Calculated properties

rutile GeO2:Nb (P42/mnm) with Nb_Ge on 4.17% of Ge sites, 1.5×10²¹ cm⁻³, periodic neutral impurities, r2SCAN lattice of the undoped host, spin-orbit coupling neglected by HSE06 on r²SCAN geometries (remark: not checked against measurements) → mean energy of the second-lowest minority-spin Nb d level in the conduction band relative to the VBM 6.06 eV, energy of the bottom of the second-lowest minority-spin niobium d level in the conduction band above the valence-band maximum 6.03 eV, E_top of the second-lowest minority-spin Nb-d resonance in the conduction band, relative to the valence-band maximum 6.10 eV, filling fraction of the second-lowest Nb d level in the conduction band for the minority spin 0.0 %, on-site Nb weight of the 2nd-lowest minority-spin Nb d state in the CB 75 %